DFT results

(100) CdAg2GeS4 surface (Pna21, no. 33) by DFT-r2SCAN => γ_surf 0.28 J m-2
Hf4Ta3Mo4Os (R3m) by DFT-r2SCAN => net magnetization 0.00 μ_B/atom
LiIn3AlGeSb3 (Cm) by DFT-r2SCAN => net magnetization 0.00 μ_B/atom
CaSn2N2 (R-3m) by DFT-r2SCAN => net magnetization 0.00 μ_B/atom